We ran DFT (r2SCAN) on TaNbAl2 (P4/mmm) and found that its perceptual lightness L* is 80, its color coordinate a* is -1, its b* (CIELAB color) is 10 and its C*ab is 10.

When Sc4Co3Pt (R-3m) is calculated with DFT (r2SCAN), the perceptual lightness L* is 75, the color coordinate a* is 2, the b* (CIELAB color) is 4 and the C*ab is 4.

We ran DFT (r2SCAN) on BaNiZn2 (Cmcm) and found that its perceptual lightness L* is 79, its color coordinate a* is 1, its b* (CIELAB color) is 5 and its C*ab is 5.

When GdMnB4 (Pbam) is calculated with DFT (r2SCAN), the perceptual lightness L* is 72, the color coordinate a* is 0.00, the b* (CIELAB color) is 2 and the C*ab is 2.

We ran DFT (r2SCAN) on BaB2C2 (P4/mbm) and found that its perceptual lightness L* is 56, its color coordinate a* is 3, its b* (CIELAB color) is 6 and its C*ab is 7.

We ran DFT (r2SCAN) on DyMg2Cu9 (P63/mmc) and found that its perceptual lightness L* is 86, its color coordinate a* is 5, its b* (CIELAB color) is 7 and its C*ab is 8.

When CaPtAl6 (P4/mmm) is calculated with DFT (r2SCAN), the perceptual lightness L* is 78, the color coordinate a* is -4, the b* (CIELAB color) is -2 and the C*ab is 5.

When Sr2CoGaN (P4/mmm) is calculated with DFT (r2SCAN), the perceptual lightness L* is 69, the color coordinate a* is -4, the b* (CIELAB color) is -1 and the C*ab is 4.

We ran r2SCAN+rVV10 on Ta2NiS5 (Cmcm) and found that its perceptual lightness L* is 68, its color coordinate a* is -4, its b* (CIELAB color) is 2 and its C*ab is 4.

We ran r2SCAN+rVV10 on BaTaP (P4/nmm) and found that its perceptual lightness L* is 65, its color coordinate a* is -1, its b* (CIELAB color) is -7 and its C*ab is 7.

When Ca2Pd3Ga4Sn (P-4m2) is calculated with DFT (r2SCAN), the perceptual lightness L* is 80, the color coordinate a* is 6, the b* (CIELAB color) is 9 and the C*ab is 11.

We ran DFT (r2SCAN) on MgMnRu2 (P4/mmm) and found that its perceptual lightness L* is 83, its color coordinate a* is -2, its b* (CIELAB color) is 2 and its C*ab is 3.